Calculated properties

Within LDA, WSSe (space group P6̄m2) is found to have a cell volume per atom of 18 Å3/atom.

Within RPBE, Hf₃Si₃N₈ (space group R3) (remark: doubtful: it includes the strain energy of another functional's geometry) is found to have a ΔEf of -0.9 eV/atom.

WTiO₄ (space group Cmmm) (using the TiVO₄ cell parameters) was studied in r²SCAN, where its computed bandgap energy equals 0.0 eV.

Within rVV10, Ge2V2Te5 (space group P-3m1) (-0.5% biaxial strain in the (0001) plane) is found to have an electronic density of states near the Fermi level (within about 0.2 eV) of 0.846 states/eV per atom, a spin polarization ratio near the Fermi energy of 95.03 %, a maximum local spin moment of 2.022 μB, a strain energy of 0.420 meV atom⁻¹ and a mean in-plane normal stress in the tension-positive convention of -0.346 GPa.